Calculated properties

Sc₄RuCu₂Zn [R3̄m], using the Sc₄RuPd₂Zn cell parameters
functional: HSEsol
density of states N(E) averaged over approximately E_F ± 0.2 eV: 0.511 states/eV per atom

Hf₂PtS₄Te₂ [P3m1], using the Hf₂ZrS₄Te₂ cell parameters
functional: HSE06+D3(BJ)
density of states N(E) averaged over approximately E_F ± 0.2 eV: 0.084 states/eV per atom

YPdTl [P6̄2m]
functional: DFT-r2SCAN
density of states N(E) averaged over approximately E_F ± 0.2 eV: 0.663 states/eV per atom

Ti₄CoAl₃ [Cm], -1% isotropic strain within the (001) plane
functional: DFT-PBEsol
density of states N(E) averaged over approximately E_F ± 0.2 eV: 0.976 states/eV per atom
energy relative to the unstrained structure: 1.690 meV/atom
mean biaxial stress (tension positive): -1.639 GPa